- monoclinic ZrO2 (P21/c), Mg on Zr's site next to a vacancy of O, charge -1, spin 1/2, on the O site with 3 Zr at a mean 2.09 Å, about C1 symmetry, nucleus: O with 4 Zr at 2.12 to 2.27 Å, 4.95 Å from the atom with the most spin: DD-PBE0 on HSE06 geometries isotropic part of the ¹⁷O hyperfine tensor -6.48 MHz, ¹⁷O dipolar hyperfine coupling T (A∥ = a_iso + 2T) -1.14 MHz, net unpaired spin inside the atomic Voronoi polyhedron 0.009 electrons
- monoclinic hafnium oxide (No. 14), Y incorporated on the Hf sublattice complexed with N incorporated on the O sublattice, charge -1, spin 1/2, on the O site with 4 Hf at a mean 2.20 Å, about C1 symmetry, nucleus: O with 3 Hf at 2.04 to 2.15 Å, 2.79 Å from the atom with the most spin: r2SCAN on HSE06 geometries (remark: this charge is never the stable one; in a test radical the isotropic part was over 25% off the all-electron value) isotropic part of the ¹⁷O hyperfine tensor -10.3 MHz, ¹⁷O dipolar hyperfine coupling T (A∥ = a_iso + 2T) -6.53 MHz